Calculated properties

| formula | functional | result |
|---|---|---|
| gas-phase abstraction TaH3Cp2 + OH → TaH2Cp2 + H2O | ωB97X-D3(BJ) | Hirshfeld partial charge on the Ta atom of the first product 0.26 e; O–H internuclear separation for the new bond in the second-listed product 0.96 angstrom; Mayer bond order of the second product's new oxygen–hydrogen bond 1.00; Hirshfeld (stockholder) charge on the second product's O atom -0.33 e |
| TaCl5 + CH3 → TaCl4 + CH3Cl (abstraction, gas phase) | ωB97X-D3(BJ) | Hirshfeld partial charge on the Ta atom of the first product 0.54 e; C–Cl internuclear separation for the new bond in the second-listed product 1.77 angstrom; Mayer bond order of the second product's new carbon–chlorine bond 0.97; Hirshfeld (stockholder) charge on the second product's C atom -0.08 e |